- HfSiO4 (space group I41/amd), Al on Si's site next to N on O's site, charge +3, spin 1/2, about C1 symmetry, nucleus: Hf with 8 O at 2.07 to 2.64 Å, 3.44 Å from the atom with the most spin: DD-PBE0 on HSE06 geometries integrated spin magnetization in the atom's Voronoi volume 0.010 electrons
- (110) surface of germanium with one H atop every top-layer Ge atom, etch step Cl2(g) → Cl (on a further Ge) + Cl (on the site's own Ge and its neighbour Ge), with the surface's Ge-Ge and Ge-Ge parted (the first reaction of Cl2 near the Ge-Ge back bond of (*Ge)(*GeH)2GeCl), 1.36 nm² cell: transition-state theory on HSE06-D3(BJ)//r²SCAN+rVV10 (remark: r2SCAN+rVV10 missed its lab check on barriers; another bond may react more easily) log10 of the reaction rate per free site (s⁻¹) from the gas at 1 Torr and 25 °C -7.4, log10 of the reaction rate per free site (s⁻¹) from the gas at 1 Torr and 250 °C -3.1, log10 of the reaction rate per free site (s⁻¹) from the gas at 1 Torr and 600 °C -0.6, base-10 logarithm of the forward rate constant in s⁻¹ at 25 °C, with the adsorbed state as the initial state -1.4, base-10 logarithm of the forward rate constant in s⁻¹ at 250 °C, with the adsorbed state as the initial state 4.6, base-10 logarithm of the forward rate constant in s⁻¹ at 600 °C, with the adsorbed state as the initial state 7.7
- bare Rh(111) surface, Cl atom (bonded to 3 Rh of the surface) of reacted NbCl5 (split into Cl4Nb (on Rh) and Cl (on Rh)), coverage 1.01 per nm²: PBEsol ΔSCF on r²SCAN+rVV10 geometries (remark: not checked against measurements; other products may be lower) ΔE_B(Cl 2p3/2) + Φ(adsorbate-free surface), relative to the average over 5 Cl bonded to Nb in gaseous NbCl5 -1.82 eV
- wurtzite AlN, complex formed by Si on the Al site and Li on the Al site, charge 0, spin 1/2, about C1 symmetry, nucleus: Al with 4 N at 1.87 to 1.91 Å, 1.89 Å from the atom with the most spin, the higher in isotropic coupling's size of 2 such: PBEsol on HSE06 geometries (remark: the isotropic part lacks core polarization) ²⁷Al isotropic hyperfine coupling constant -18.9 MHz, axial part b of the aluminum-27 hyperfine interaction (A∥ = A_iso + 2b) 0.70 MHz
- bare GaN(10-10), band of the rock of CH3 bonded to N (the 3rd highest in wavenumber of 3 such; one mode per cell) at the reacting site after the step Hf(NMe2)4 → Hf(NMe2)3* + NMe2*, 1.0 nm² cell: r²SCAN+rVV10 (remark: the product may have lower forms) vibrational frequency in the harmonic approximation 1073 cm⁻¹, ν̃_harm with H replaced by ²H 827 cm⁻¹
- OH-terminated m-ZrO2(-111) (4.5 bridging OH nm⁻²), Ru atom (bonded to 7 C) of intact adsorbed tricarbonyl(1,3-cyclohexadiene)ruthenium, coverage 0.75 per nm²: r²SCAN+rVV10 smallest bonded Ru–C distance 1.90 angstrom, max. Ru-C bond distance 2.24 angstrom, height above the topmost non-hydrogen atom of the adsorbate-free surface 2.8 angstrom
- a-InGaO (In:Ga = 2:1), O atom (bonded to 4 In; 3.85 Å from the defect) at an O vacancy holding two H (charge 0; as two H on metals; the missing O was bonded to 1 In and 2 Ga; nearest metals Ga at 2.0 Å, Ga at 2.1 Å, In at 2.4 Å, In at 2.9 Å and Ga at 3.6 Å): LAK on r²SCAN geometries (remark: such values missed their lab check; a learned potential made the glass; the sign means little, as η is near 1) NQCC C_Q for ¹⁷O 1.71 MHz
- 6-atom magnesium nucleus on the clean RuO2(110) surface, unreacted with the surface: DFT (PBEsol) (remark: the same calculation in r2SCAN+rVV10 missed its lab check; a larger cell may hold a lower, longer shape; rests on an intact structure that is metastable against reacting with the surface; the slab's magnetism may be an artefact) energy of the heaped or upright form relative to the flat-lying form 1.94 eV
- gaseous Se(NEtMe)2, name: bis(ethylmethylamido)selenium: binary-encounter-Bethe (BEB) theory on G0W0 levels//ωB97X-D3(BJ) (remark: not checked against measurements) total electron-impact ionization cross section at 70 eV 27.6 Å², total electron-impact ionization cross section at 100 eV 26.6 Å², total electron-impact ionization cross section at 200 eV 20.8 Å², total electron-impact ionization cross section at 500 eV 12.0 Å², total electron-impact ionization cross section at 1000 eV 7.25 Å²
- MgO (space group Fm-3m), Nb on Mg's site, charge +1, spin 1, about D4h symmetry, nucleus: O with 1 Nb at 2.11 Å and 5 Mg at 2.12 to 2.15 Å, 2.11 Å from the atom with the most spin, mean of 4 alike: PBEsol on HSE06 geometries ¹⁷O isotropic hyperfine coupling constant 1.05 MHz, uniaxial hyperfine constant b of the oxygen-17 nucleus (A∥ = a + 2b) -3.88 MHz, ¹⁷O quadrupolar coupling constant C_Q 1.15 MHz, integrated spin magnetization in the atom's Voronoi volume 0.064 electrons
- gas-phase ligand-exchange reaction IrCl(CO)3 + AlI3 → IrI(CO)3 + AlClI2: r²SCAN-D4//ωB97X-D3(BJ) (remark: not checked against measurements) ΔH_rxn at 298 K -44.6 kJ mol⁻¹
- InGaZnO4 (amorphous, quench rate = 270 K/ps), O atom (neighbours Ga at 1.86 Å (which has 4 O), In at 2.11 Å (3 O), In at 2.22 Å (5 O); 4.03 Å from the defect) at an O vacancy holding one H (charge 0; as H on metal; the missing O was bonded to 2 In and 1 Ga; nearest metals In at 2.0 Å, In at 2.1 Å, Ga at 2.2 Å, Ga at 3.4 Å and In at 3.5 Å): LAK on r²SCAN geometries (remark: a learned potential made the glass; the structure isn't a minimum in HSE06; this form is never the stable one in HSE06) s-orbital spin population in the atom's PAW sphere 0.004 electrons, p-orbital spin population in the atom's PAW sphere 0.049 electrons